Calculated properties

[LAK on r2SCAN geometries] amorphous phase of In-Ga-Zn-O with 1:3:6 cation stoichiometry, Zn atom (bonded to 4 O; 2.99 Å from the defect) at an O vacancy with one H 2.9 Å away (charge -1; as H on metal; the missing O was bonded to 1 Ga and 3 Zn; the metals nearest to the vacant site are Zn at 1.7 Å, Ga at 1.7 Å, Zn at 1.7 Å, Zn at 2.6 Å and Zn at 2.9 Å) (remark: such values missed their lab check; a learned potential made the glass; metals trap two of the electrons, and in HSE06 such forms are almost never as stable as charge +1): ⁶⁷Zn quadrupolar coupling constant C_Q = -19.2 MHz
[RPBE//r2SCAN+rVV10] fluorinated MgO(111) (13.1 bridging F nm⁻²) with 6.6 HF nm⁻² adsorbed, reaction HF(g) → HF(surface, split or whole), 0.92 nm² surface cell (remark: not checked against measurements; a rebuilt layer, which a real surface needn't reach): mean ΔE_rxn from zero up to this coverage = -1.04 eV, mean ΔE_rxn from 4.4 nm⁻² up to this coverage = -1.14 eV
[PBEsol ΔSCF on r2SCAN+rVV10 geometries] hydroxylated hexagonal La2O3(0001) (10.0 OH/nm²), Cl atom (in AlClHO; bonded to Al; accepting an H bond from O) of the adsorbed product of the step O-AlCl2* + H2O → O-AlCl(OH)* + HCl (earlier: AlCl3 monomer binds at O-H and loses Cl as HCl), areal coverage of 0.83 per square nanometer (remark: not checked against measurements; one of several forms of this termination; the surface is metastable, as it has a lower form; the product may have lower forms; a little less sure, as it converged slowly): EB(Cl 2p3/2) − EB(Cl 2p3/2, Cl bonded to Al in AlCl3 gas) = -3.45 eV
[r2SCAN+rVV10] a single Mg adatom on Mo(211) (remark: this method missed its lab check on metal adatoms; the slab's magnetism may be an artefact): adsorption energy referenced to the isolated gas-phase atom (negative if bound) = -2.680 eV
[BEEF-vdW on rescaled rev-vdW-DF2 geometries] S out-diffusion at the Si-terminated C49-TiSi2(021) surface, axes a < c < b, 1.2 S atoms/nm², from its most stable site 2.37 to 4.73 Å deep to that up to 2.37 Å deep (remark: not checked against measurements; the real surface would probably be partly covered by its own adatoms; metastable, as a structure with a displaced host atom lies over 1 eV lower): overall activation energy (no ZPE) = 0.99 eV
[DFT-PBEsol] cubic IrAl [Pm-3m], randomly located nitrogen interstitial defects (N_i), concentration of 11.8 per 100 lattice sites, initially placed at the site identified by a DFT search (remark: the interstitials may not be on their most stable site; many interstitials left their starting site; not fully relaxed): ΔE per interstitial when the relaxation is started instead from the site chosen by a machine-learned potential = -0.03 eV
[r2SCAN ΔSCF] cubic boron monoarsenide, Cu substituting for B, charge -2, atom: As with 3 B at 2.05 Å and 1 Cu at 2.21 Å, 2.2 Å from the defect (remark: such values missed their lab check; one k-point can split like atoms by about 0.3 eV): EB(As 3d) − EB(As 3d, perfect crystal) = -1.84 eV, As 3d initial-state CLS vs. defect-free bulk = -1.81 eV, ΔEB(As 3d) due to final-state effects (vs. the pristine host) = -0.03 eV
[LAK on r2SCAN geometries] amorphous indium gallium oxide with an atomic In:Ga ratio of 2:1, O atom (bonded to 2 In and 1 Ga; 3.00 Å from the defect) at interstitial H (charge -1; as H on metal; nearest metals In at 1.8 Å, In at 2.0 Å, Ga at 2.7 Å, In at 3.5 Å and In at 3.6 Å) (remark: such values missed their lab check; a learned potential made the glass; usually not the lowest form at this charge; includes a lasting rearrangement of the glass): C_Q(¹⁷O) = 4.43 MHz
[r2SCAN+rVV10] a 3-atom In cluster on bare rutile TiO2(110), unreacted with the surface (remark: this method missed its lab check; depends on the slab's thickness): energy change on going from the flat-lying to the heaped or upright form = 0.62 eV
[r2SCAN+rVV10] α-cristobalite SiO2(101) surface with 4.9 single silanol groups per nm², band of the umbrella of CH3 bonded to O (3 modes per cell) at the reacting site before the step O-Hf(OMe)3* + H2O → O-Hf(OH)(OMe)2* + MeOH (earlier: Hf(OMe)4 monomer binds at O-H and loses OMe as MeOH), cell area 1.6 nm² (remark: such values missed their lab check in r2SCAN+rVV10): harmonic wavenumber of the lowest mode in the band = 1466 1/cm, harmonic frequency ω of the band's highest-frequency mode = 1473 1/cm
[ωB97M-V/SMD//B3LYP-D4] the aqueous cleavage of the Si-C bond of SiF3-CF3 (a cluster model of a low-k film, as made or after a plasma) by HF, 3 further explicit waters, etchant at 1 mol/L, associative path (remark: this method missed its lab check): G_rel of the reactant complex (RC) at 25 °C, with the infinitely separated reactants set to zero = 33.1 kJ mol⁻¹, ΔG(INT) vs. separated reactants (adduct, 25 °C) = -51.5 kJ mol⁻¹, Gibbs energy of the second transition state relative to the separated reactants, Si–O forms, Si–C breaks and H transfer, 25 °C = 62.4 kJ mol⁻¹, relative free energy of the product complex (PC) at 25 °C, with the sum of the isolated reactants set to zero = -152.3 kJ mol⁻¹
[r2SCAN+rVV10] bare Ir(111), C atom (bonded to H and 2 C, and to Ir of the surface; one of 3 alike) of intact adsorbed HfCp(NMe2)3, coverage 0.98 per nm² (remark: partly dissociated, with a bond stretched by over 18%): bond length d(C-H) = 1.10 Å, carbon–carbon bond length = 1.51 Å, adsorbate–surface C–Ir bond length = 2.10 Å, z − z(top heavy atom of the adsorbate-free surface) = 2.0 Å